β-AgGaO2 (+0.5% equibiaxial strain in (100)) was studied in r2SCAN, where its longest center-to-vertex distance in the Ga coordination polyhedron equals 1.854 Å and its ε_⊥ (normal to the (100) plane) equals -0.828 %.

orthorhombic Hf5C4P [Immm, orthorhombic] was studied in MACE-MPA-0 (machine-learned potential), where its volume equals 13.5 Å³/atom.

A sheet of SnZrS2Se2 was studied in PBEsol (remark: without LO-TO splitting), where its ω_max(Γ) equals 318 1/cm.

Within LDA, orthorhombic ZrZnInAl [Pmmm, orthorhombic] is found to have a formation energy from the elements of -0.42 eV/atom.

LiYbRhSb [F-43m] was studied in SevenNet-0 (machine-learned potential), where its formation energy from the elements equals -0.77 eV/atom.

Within r2SCAN, Zn6InO8 [Fm-3m] (remark: doubtful: the average over energy may be far from the value at the Fermi level itself, and can even change the other way) is found to have a density of states within about 0.4 eV of the Fermi energy of 0.301 states/eV per atom.

Within r2SCAN+rVV10, trigonal HfSn2PtS8 [P3m1, trigonal] (+3.6% biaxial strain in (0001), no Poisson relaxation) is found to have a strong-absorption edge at α = 10 × 10⁴ cm⁻¹ of 1.966 eV, a spectral reflectance at 589 nm of 33.04 %, a refractive index at 589 nm of 3.518, an imaginary part of the refractive index at 589 nm of 0.776, a refractive index at 193 nm of 2.195 and an imaginary part of the refractive index at 193 nm of 1.696.

tetragonal PdZn8 [I4/mmm, tetragonal] was studied in r2SCAN, where its formation energy from the elements equals -0.14 eV/atom.